First-principles data

tetragonal barium lanthanum oxide (Ba4LaO5) (space group I4) | PBEsol | atomic volume: 19.7 Å³/atom